First-principles data

According to r²SCAN, AlP(110) contacted by ErSb has an interface energy of 0.88 J/m².

According to r²SCAN, Si(100) contacted by Hf$_{2}$Si has an interface energy of 1.19 J/m².